Computed values

orthorhombic Li2SbNbO6 (Amm2, orthorhombic); DFT-PBE; volume 14.6 Å^3/atom
monoclinic HfW2ZrSi4 (Pm, monoclinic); DFT-PBEsol; formation energy -0.46 eV atom⁻¹
tetragonal InAlN2 (I-42d, tetragonal); PBE0@PBE; calculated band gap 3.11 eV; vs experimental value: Al0.5In0.5N (alloy, wurtzite, P63mc): optical gap 2.56 eV (film, sputtered on sapphire, degenerate n-type 10^20-10^21 cm-3, Burstein-Moss shifted)
HfZrN2 (Cm); DFT-PBE; density of states within about 0.4 eV of the Fermi energy 0.306 states/eV per atom; relative energy E_rel (reference: C2/m ordering) -2.079 meV per atom
rhombohedral Pb6ZnSe7 (R-3m, rhombohedral); MACE-MPA-0 (machine-learned potential); min. optical phonon freq. at Γ (imag. as negative) -45.08 cm-1
rhombohedral Y2Sc2InN5 (R3m, rhombohedral); r2SCAN+rVV10; calculated band gap 0.95 eV
orthorhombic sodium lanthanum titanate (Imm2, orthorhombic); DFT-PBE; volume 11.8 Å^3/atom
trigonal TaWCrC (P3m1, trigonal); MACE-MPA-0 (machine-learned potential); Hill-averaged shear modulus GH 69.92 GPa; VRH-averaged elastic modulus E 188.5 GPa; maximum zone-centre vibrational frequency of the computational cell 499.5 cm-1; E_rel (reference: P-3m1 ordering, 0% unlike pairs) 2.218 meV per atom; VRH Poisson's ratio 0.348; vL (polycrystal) 4.733 km/s